r2SCAN ΔSCF run on amorphous InGaZnO4 cooled from the melt at 270 K/ps, Ga atom (neighbours O at 1.80, 1.83 and 1.90 Å; H at 1.64 Å; nearest metal Zn at 3.07 Å; 1.64 Å from the defect) at an O vacancy holding two H (charge +2; as one H on metal and a hydroxyl; the missing O was bonded to 2 Ga and 1 Zn; nearest metals Ga at 1.8 Å, Zn at 1.9 Å, Ga at 2.4 Å, In at 2.8 Å and Zn at 3.6 Å) (remark: not checked against measurements; a learned potential made the glass; includes a lasting rearrangement of the glass; without the cell's charged background, about 0.2 eV higher per unit of positive charge) finished: Ga 2p BE shift vs. mean Ga BE of the defect-free film = 0.31 eV